DFT results

Within r2SCAN+D3(BJ), a neutral Mo vacancy (site 3 of 3) in monoclinic TiMo3S6Se2 (Pm, No. 6) (24-atom supercell, referenced to the pure elements) (remark: doubtful: the cell, or its vacuum, may be too small for this result) is found to have a formation energy E_f of 6.16 eV.

A neutral Sb vacancy (next to 1 B and 3 Ga) in rhombohedral GaBSb2 (R3m, No. 160) (28-atom supercell, referenced to the pure elements) was studied in PET-OMat-S (machine-learned potential), where its formation energy E_f equals 1.01 eV.

Within SCAN+rVV10, a neutral Se vacancy (site 4 of 6) in monoclinic Ag3In2GaSe6 (C2, No. 5) (24-atom supercell, referenced to the pure elements) (remark: doubtful: it includes the strain energy of another functional's geometry) is found to have a formation energy E_f of 2.48 eV.

Within PBEsol, a neutral Al vacancy (14-fold site) in tetragonal Fe2PtAl3 (P4/mmm, No. 123) (24-atom supercell, referenced to the pure elements) is found to have a formation energy E_f of 3.97 eV.

A neutral O interstitial in Mg2Pt6B (P4/mmm) (36-atom cell, from the pure elements) was studied in SevenNet-0 (machine-learned potential), where its formation energy E_f equals -0.76 eV.

A neutral Se vacancy (site 2 of 2) in tetragonal La5AlSe8 (I-4, No. 82) (28-atom supercell, referenced to the pure elements) was studied in PBEsol, where its formation energy E_f equals 3.73 eV.

Within r2SCAN+rVV10, a neutral Te vacancy (site 5 of 5) in monoclinic Ge3Sb2SeTe5 (Cm, No. 8) (33-atom supercell, referenced to the pure elements) is found to have a formation energy E_f of 2.22 eV.

A neutral Se vacancy (site 6 of 7) in monoclinic GeGa4Se7 (Pc, No. 7) (48-atom supercell, referenced to the pure elements) was studied in LDA (remark: doubtful: it includes the strain energy of another functional's geometry), where its formation energy E_f equals 1.98 eV.